DFT results

Task: estimate the rev-vdW-DF2+U result for TiBiRu2O6 in R3 (remark: doubtful: it includes the strain energy of another functional's geometry).
Answer: energy of mixing from BiRuO3 and TiRuO3 in the R3c structure 93.23 meV/atom